α-cristobalite SiO2(101) with 4.9 single silanols per nm², band of the twist of CH2 bonded to C and O (mixed with the rock of CH3 bonded to C; one mode per cell) at the reacting site after the step O-H* + SiMe3(OEt) → O-SiMe2(OEt)* + CH4, 1.6 nm² cell by rev-vdW-DF2 (remark: not checked against measurements; the product may have lower forms) => infrared intensity (per cell, field normal to the surface) 0.0 km/mol
amorphous InGaZnO4 surface with 6.9 OH groups per nm², band of the W-F stretch of F bonded to W (mixed with the bend of OH bonded to two Zn; the lower in wavenumber of 2 such; 2 modes per cell) at the reacting site after the step O-H* + WF6 → O-WF5* + HF, slab model with a cell area of 1.2 nm² by PBEsol (remark: not checked against measurements; one small patch, and a learned potential made the glass; the product may have lower forms) => infrared intensity (per cell, field normal to the surface) 41 km/mol
H-saturated Si(100)-2×1 (two H per dimer, one on each Si), band of the symmetric N-C stretch of CH3 bonded to N (mixed with the rock of CH3 bonded to N; one mode per cell) at the reacting site after the step Si-H* + Mo(NtBu)2(NMe2)2 → Si-Mo(NtBu)2(NMe2)* + HNMe2, slab model with a cell area of 1.2 nm² by r2SCAN+rVV10 (remark: not checked against measurements; the product may have lower forms) => infrared intensity (per cell, field normal to the surface) 3.7 km/mol
β-Si3N4(0001) with 6.0 NH2 and 6.0 NH per nm², band of the antisymmetric Si-N stretch of NH2 bonded to two Si (mixed with the bend of NH bonded to two Si; 2 modes per cell) at the reacting site after the step N-MoF5* + NH3 → N-MoF4(NH2)* + HF (earlier: MoF6 binds at N-H and loses F as HF; one surface proton had also moved), 1.5 nm² cell by rev-vdW-DF2 (remark: not checked against measurements; the product may have lower forms; less sure, as it couples to atoms that were held) => infrared intensity (per cell, field normal to the surface) 5.2 km/mol